DFT results

compound	symmetry	method	result
orthorhombic iron oxybromide	Pmmn	derived from the RPA on the spins' coupling (on r2SCAN+U's orbitals)	energy gain of the best antiparallel spin arrangement over parallel alignment in the random phase approximation 106 meV per magnetic atom
MnAlB	C2/m	DFT (r2SCAN)	largest atomic magnetic moment 0.84 Bohr magnetons; μ_0M_s 0.00 T; absolute value of the spin polarization at EF 0.00 %; lowest energy among non-FM spin configurations, referenced to FM -73 meV per magnetic atom
stannite Cu2BeSnSe4	-	DFT (r2SCAN)	V/N 21.5 Å³ per atom
(102) orthorhombic Ca2PF surface	Pmmn	DFT (r2SCAN)	E_surf 0.74 J m⁻²
trigonal NaMn3S6 (sodium manganese sulfide)	P-3m1	r2SCAN+rVV10	enthalpy of formation -0.90 eV/atom
Hf3NbCo8	R3m	DFT (r2SCAN)	V/N 13.5 Å³ per atom
tetragonal Cu12SnVAs2S16	I-42m	DFT (r2SCAN)	compression modulus 83 GPa
(22-1) monoclinic sodium antimony disulfide surface	-	r2SCAN+rVV10	E_surf 0.40 J m⁻²
rhombohedral AsP	R3m	r2SCAN+rVV10	enthalpy of formation 0.10 eV/atom
orthorhombic Tc2FeAl3 intermetallic	Pmmm	revTPSS	theoretical density 6.84 g cm⁻³; DOS(EF) 0.81 per eV per atom
orthorhombic YMoN3 (yttrium molybdenum nitride)	Pna21	DFT (r2SCAN)	shear modulus 74.8 GPa; elastic modulus (E) 195 GPa
antifluorite magnesium silicide	-	r2SCAN0	net magnetic moment μ 0.00 μB per atom